Calculated properties

orthorhombic Rb4I3BrF4 in Amm2, no. 38 by CAM-B3LYP → calculated smallest direct gap 5.807 eV
trigonal Ga2Ni3Mn in P-3m1, no. 164, (0001) in-plane biaxial strain of +0.75% by PBEsol → density of states within about 0.2 eV of the Fermi level 0.599 states/eV per atom, spin polarisation near the Fermi level -26.77 %, largest spin moment on one atom 3.297 μB, energy relative to the unstrained cell 1.555 meV/atom, mean in-plane stress, positive in tension 2.757 GPa
SrCd3Ga in I4mm by HSE12 → volume 25.5 Å³/atom
orthorhombic HfCs2Se3 in Cmcm, no. 63 by PBEsol → static dielectric constant 11.9
tetragonal CaCs2I4 in I4/mmm, no. 139, (001) in-plane biaxial strain of -0.8% by DD-r²SCANH → calculated band gap 6.29 eV
ZnHgTe2 in P3m1 by r2SCAN → volume 32.0 Å³/atom
ZrSe3 in P21/m, +2% uniaxial strain along [010] by rVV10 → calculated smallest direct gap 0.614 eV
LiHfIrGe in F-43m by LDA → bulk modulus 178 GPa